First-principles data

Cs2LiIrC6N6 in No. 225 (+3.6% biaxial strain parallel to (001)) was studied in PBEsol, where its lowest optical phonon at the zone centre (negative if imaginary) equals -45.90 cm⁻¹, its mean electronic relative permittivity equals 2.627, its long-wavelength refractive index (mean over directions) equals 1.621 and its birefringence (extraordinary less ordinary index) equals -0.003.
Within MACE-MPA-0 (machine-learned potential), Li2Ga2SiGe3O12 in No. 1 is found to have a lowest optical phonon at the zone centre (negative if imaginary) of 68.59 cm⁻¹.
Within PET-MAD-S 1.6 (machine-learned potential), LuNi2Si2 in I4/mmm (-1% biaxial strain in the (001) plane) is found to have a lowest optical phonon at the zone centre (negative if imaginary) of 128.6 cm⁻¹.
Within PBEsol, Cs2PdI6 in I4/mmm (-1% biaxial strain in the (001) plane) is found to have a lowest optical phonon at the zone centre (negative if imaginary) of 12.81 cm⁻¹.